Simulation summary

a Pt₃Si (10-1)/MgAl₂O₄ (110) stack was studied in r2SCAN+rVV10, where its smallest cross-interface atomic separation equals 1.66 Å and its interface dipole potential equals 0.910 eV.

a Pt (110)/HfSiO₄ (101) stack, lattice match 2 was studied in r2SCAN+rVV10, where its smallest cross-interface atomic separation equals 2.11 Å and its interface dipole potential equals 1.03 eV.

a Cu (111)/Ag₂ZnSiS₄ (010) stack was studied in r2SCAN+rVV10, where its smallest cross-interface atomic separation equals 2.29 Å and its interface dipole potential equals -0.0378 eV.

Within r2SCAN+rVV10, Fm-3m Cu(100) on I4/mmm Sr2TiO4(001) is found to have a smallest cross-interface atomic separation of 1.99 Å and an interface dipole potential of 2.51 eV.

Within r2SCAN+rVV10, Im-3m Nb(110) on P-1 HfZrO4(110) [baddeleyite (110)], fit 3 is found to have a smallest cross-interface atomic separation of 2.06 Å and an interface dipole potential of 1.92 eV.

Within r2SCAN+rVV10, a RuAl (100)/KPrTe₂ (10-14) stack is found to have a smallest cross-interface atomic separation of 2.63 Å and an interface dipole potential of 1.22 eV.

P-6m2 WN(0001) on Pmc21 ScAlN2(100) [wurtzite (11-20)] was studied in r2SCAN+rVV10, where its smallest cross-interface atomic separation equals 1.96 Å and its interface dipole potential equals 0.716 eV.

Fm-3m Au(111) on P63/mmc WS2(0001) was studied in r2SCAN+rVV10, where its smallest cross-interface atomic separation equals 2.98 Å and its interface dipole potential equals 0.630 eV.

a SrPd₅ (10-10)/Ta₅B₆ (010) stack was studied in r2SCAN+rVV10, where its smallest cross-interface atomic separation equals 2.05 Å.

Within r2SCAN+rVV10, a NbAs₂ (001)/cubic CdS (110) stack is found to have a smallest cross-interface atomic separation of 2.42 Å and an interface dipole potential of -0.561 eV.

Within r2SCAN+rVV10, a Bi₁₂SiO₂₀ (100)/trigonal SiO₂ (10-11) stack, lattice match 2 is found to have a smallest cross-interface atomic separation of 1.61 Å.

an ErSb (100)/RuSi (100) stack was studied in r2SCAN+rVV10, where its smallest cross-interface atomic separation equals 2.61 Å and its interface dipole potential equals -0.538 eV.

a GaPO₄ (10-10)/trigonal SiO₂ (10-10) stack, lattice match 3 was studied in r2SCAN+rVV10, where its smallest cross-interface atomic separation equals 1.64 Å.

Within r2SCAN+rVV10, a Pd (100)/SnSe₂ (0001) stack is found to have a smallest cross-interface atomic separation of 2.40 Å and an interface dipole potential of -0.173 eV.

Within r2SCAN+rVV10, a Si (111)/monoclinic BiVO₄ (110) stack is found to have a smallest cross-interface atomic separation of 1.66 Å.

a ScS (100)/KF (100) stack was studied in r2SCAN+rVV10, where its smallest cross-interface atomic separation equals 2.58 Å and its interface dipole potential equals 3.22 eV.

Pnnm FeAs2(101) on F-43m InP(100) was studied in r2SCAN+rVV10, where its smallest cross-interface atomic separation equals 2.24 Å and its interface dipole potential equals -0.770 eV.

Within r2SCAN+rVV10, a Fe₃C (110)/BaMg₂P₂ (10-11) stack is found to have a smallest cross-interface atomic separation of 2.28 Å and an interface dipole potential of 2.24 eV.

Within r2SCAN+rVV10, a Dy (0001)/Zr₂N₂S (0001) stack is found to have a smallest cross-interface atomic separation of 2.48 Å and an interface dipole potential of -0.689 eV.

Pm-3m LaSn3(110) on F-43m ZnSe(110) was studied in r2SCAN+rVV10, where its smallest cross-interface atomic separation equals 2.65 Å and its interface dipole potential equals -1.20 eV.

Within r2SCAN+rVV10, Im-3m Na(100) on Pna21 BiInO3(110), fit 2 is found to have a smallest cross-interface atomic separation of 2.20 Å and an interface dipole potential of -1.30 eV.

an Ag (100)/PbZrO₃ (001) stack was studied in r2SCAN+rVV10, where its smallest cross-interface atomic separation equals 2.30 Å and its interface dipole potential equals 0.983 eV.

a CdO (100)/SiO₂ (001) (P4₃2₁2) stack was studied in r2SCAN+rVV10, where its smallest cross-interface atomic separation equals 1.61 Å and its interface dipole potential equals -1.60 eV.

Pm-3m TiRu(110) on Fd-3m Ge(100) was studied in r2SCAN+rVV10, where its smallest cross-interface atomic separation equals 2.44 Å and its interface dipole potential equals 0.188 eV.